crystal & symmetry & functional & V$_{zz}$ at the K nucleus [×10²¹ V/m²] & (V$_{xx}$ − V$_{yy}$)/V$_{zz}$ at the K site & magnitude of the K quadrupole coupling constant [MHz] & highest nuclear quadrupole resonance frequency of potassium [MHz] & V$_{zz}$ at the Rh nucleus [×10²¹ V/m²] & (V$_{xx}$ − V$_{yy}$)/V$_{zz}$ at the Rh site \\
\hline
K2RhO3 & P63/mcm & r2SCAN meta-GGA & 1.92 & 0.00 & 2.79 & 1.40 & -13.2 & 0.00 \\